compound & symmetry & method & modulus of rigidity [GPa] & Young modulus [GPa] \\
\hline
Ni$_2$HfSi & P6$_3$/mmc & DFT (r2SCAN) & 104 & 264 \\
Ba4Au7(BF4)F28 & P1 & DFT (r2SCAN) & 12 & 31 \\
HfSb & P2$_1$3 & DFT (r2SCAN) & 61 & 155 \\
strontium subnitride & R-3m & r2SCAN+rVV10 & 11 & 30 \\
Ag2PbHgSe3S & Cm & r2SCAN+rVV10 & 10 & 28 \\
SrCa5O6 & C2/m & DFT (r2SCAN) & 76 & 186 \\
TaAlGe & Fdd2 & DFT (r2SCAN) & 101 & 251 \\
RbHf$_5$Te$_8$ & C2/m & DFT (r2SCAN) & 25 & 61 \\
Ag3Au5 & Cmmm & r2SCAN+rVV10 & 29 & 83 \\
NaPtCu & Imma & DFT (r2SCAN) & 50 & 128 \\
potassium metaarsenate & P-1 & DFT (r2SCAN) & 10 & 27 \\
BiAsTe$_3$ & P2$_1$/m & r2SCAN+rVV10 & 14 & 37 \\
ordered AgInTe$_{1.5}$Se$_{0.5}$ & C2 & r2SCAN+rVV10 & 13 & 37 \\
Y$_2$S & P4/nmm & DFT (r2SCAN) & 44 & 109 \\
LiZnGaSe3 & Cm & r2SCAN+rVV10 & 22 & 58 \\
ScIrO$_4$ & P2$_1$/c & DFT (r2SCAN) & 74 & 196 \\
NdCoSi2 & Cmcm & DFT (r2SCAN) & 68 & 172 \\
FePtSb$_4$ & P2/m & DFT (r2SCAN) & 51 & 130 \\
Ti$_3$Ta$_2$C$_4$ & P-3m1 & DFT (r2SCAN) & 187 & 453 \\
Mg2TiO4 & Ima2 & DFT (r2SCAN) & 78.4 & 200 \\
Hf$_2$Ta$_2$C$_3$ & C2/m & DFT (r2SCAN) & 157 & 384 \\
CaCu5-type SrPt$_5$ & - & DFT (r2SCAN) & 76 & 199 \\
AgZn2AlSe4 & I-4 & DFT (r2SCAN) & 24 & 63 \\
CuInTeS & Cc & DFT (r2SCAN) & 25 & 65 \\
Sc3Zn3O & Fd-3m & DFT (r2SCAN) & 83 & 199 \\
NaSrYWO$_6$ & P2$_1$ & DFT (r2SCAN) & 61 & 157 \\
NiGeO$_3$ & R-3 & r2SCAN+U & 106 & 273 \\
Ti$_2$PtN & Cmcm & DFT-PBEsol & 97 & 256 \\
Ca$_4$Zr$_3$TaV$_8$O$_{32}$ & I-42m & DFT (r2SCAN) & 58 & 155 \\
Co$_{13}$Ni$_2$ & P-1 & DFT (r2SCAN) & 87 & 228 \\
Nb$_2$Co$_3$Ga & P6$_3$/mmc & DFT (r2SCAN) & 81 & 213 \\
Sr$_9$Sn$_3$N$_2$ & P-3m1 & DFT (r2SCAN) & 24 & 59 \\